DFT results

Be₂BiF₈Rb (R32) by r2SCAN => avg. Bader vol. (Rb) 26.4 Å³, avg. Bader vol. (Bi) 17.6 Å³, avg. Bader vol. (Be) 1.3 Å³, avg. Bader vol. (F) 16.1 Å³